Computed values

As6Ba3Ce2Zr in C2/m by r²SCAN+rVV10 => Zr–As nearest-neighbor distance 2.82 Å, Ce–As nearest-neighbor distance 2.93 Å, Ba–As nearest-neighbor distance 3.27 Å